{"formula": "ZrSnS2Se2", "sg": "Pm", "case": "I substituting for Se (next to 2 Sn and 1 Zr), 1 in 8", "xc": "r2SCAN+rVV10", "computed gap between filled and empty levels [eV]": 0.000}
{"formula": "Sn4GeSeTe4", "sg": "Cm, no. 8", "xc": "r2SCAN", "computed gap between filled and empty levels [eV]": 0.077}
{"formula": "Ge3As4", "sg": "P31c, no. 159", "case": "S incorporated on the As sublattice (site 2 of 4), substituted fraction x = 1/16", "xc": "PBEsol", "computed gap between filled and empty levels [eV]": 0.000}
{"formula": "Al2NP", "sg": "P3m1, no. 156", "xc": "PBE+D3", "computed gap between filled and empty levels [eV]": 0.000}
{"formula": "rhombohedral antimony selenide", "case": "neutral Sb-on-Se antisite (6-fold site), calculated in a cell of 35 atoms", "xc": "PBE+D3(BJ)", "computed gap between filled and empty levels [eV]": 0.000}
{"formula": "TlGa3Ge4Te4", "sg": "P1, no. 1", "case": "Pb incorporated on the Ga sublattice (site 2 of 3), substituted fraction x = 1/6", "xc": "PBE+D3(BJ)", "computed gap between filled and empty levels [eV]": 0.000}
{"formula": "InGa3TeSe3", "sg": "P1", "case": "Ge substituting for Ga (site 5 of 6), 1 in 12", "xc": "revTPSS", "computed gap between filled and empty levels [eV]": 0.000}
{"formula": "Zn2SiGeAs4", "sg": "I-4", "case": "Bi substituting for Ge, 1 in 4", "xc": "HSE03", "computed gap between filled and empty levels [eV]": 0.000}
{"formula": "InAl2As2Sb", "sg": "Imm2, no. 44", "case": "neutral As vacancy defect (next to 2 Al and 2 In), calculated in a cell of 30 atoms", "xc": "PBEsol", "computed gap between filled and empty levels [eV]": 0.000}
{"formula": "GeBiSbSe4", "sg": "R3m, no. 160", "case": "neutral Sb vacancy defect, calculated in a cell of 28 atoms", "xc": "rev-vdW-DF2", "computed gap between filled and empty levels [eV]": 0.000, "computed widest gap near the Fermi level [eV]": 0.207}
{"formula": "Ti2Si3C5", "sg": "R3m, no. 160", "case": "neutral Ti vacancy defect (site 1 of 2), calculated in a cell of 40 atoms", "xc": "WC", "computed gap between filled and empty levels [eV]": 0.300}
{"formula": "In3P2As", "sg": "Cm, no. 8", "case": "Ru incorporated on the In sublattice (site 4 of 6), with 16.7% ruthenium", "xc": "PBE", "computed gap between filled and empty levels [eV]": 0.000}